At the r2SCAN meta-GGA level, the copper rhodium oxide Cu₂RhO₃ (#12) shows a crystallographic density Dx of 6.76 g/cm^3, an energy above the convex hull of competing phases of 21 meV/atom, an atomisation energy per atom of 4.39 eV per atom and a N(EF) of 0.18 per eV per atom.
At the r2SCAN meta-GGA level, the gadolinium chromium nickel boride GdCrNiB₆ (#44) shows a total magnetic moment per atom of 0.66 μ_B/atom.